1. Zr8LiPdAg2 in I4/mmm, +1.5% shear strain between [100] and [001]: HSE06 calculated band gap 0.00 eV
2. Zn3TeS2 in I212121, +1% biaxial strain in the (001) plane: LDA calculated band gap 0.75 eV
3. SrMgBiH in P4/nmm: r²SCAN calculated band gap 0.83 eV
4. GeHfO₃ in P2₁/m: Hartree-Fock calculated band gap 9.52 eV